First-principles data

formula  space group  case  theory  metastable transition level ε(−/0) measured from the VBM [eV]  metastable transition level ε(2−/−) measured from the VBM [eV]
α-Al2O3  R-3c  O vacancy  PBE0  8.30  8.25